Simulation summary

A thin film exposing the (110) face of VNi5 (~9 Å slab cut parallel to the {311} planes of the cubic parent structure) was studied in PBEsol, where its lattice constant a equals 4.292 Å, its lattice constant b equals 4.960 Å, its mean distance to the nearest neighbour equals 2.399 Å and its height between the outermost atoms equals 8.180 Å.
Within r2SCAN+D3(BJ), oxygen replacing sulfur (site 1 of 2) in ordered ZrS0.5Se1.25Te0.25 in P3m1, trigonal (1 of 6 replaced) is found to have a lattice constant a of 3.756 Å, a lattice constant c of 24.68 Å, a mean distance from the doped site to its 3 nearest neighbours of 2.130 Å and a change in volume per atom of -1.193 %.